Simulation summary

[r²SCAN] MoGaB (#63): Mo 4d electron count per atom (filled states) = 5.3, mean energy of the filled molybdenum 4d states measured from the Fermi level = -3.31 eV, Ga 4s electron count per atom (filled states) = 0.9, mean energy of the filled gallium 4s states measured from the Fermi level = -7.37 eV, Ga 4p electron count per atom (filled states) = 2.0, mean energy of the filled gallium 4p states measured from the Fermi level = -4.71 eV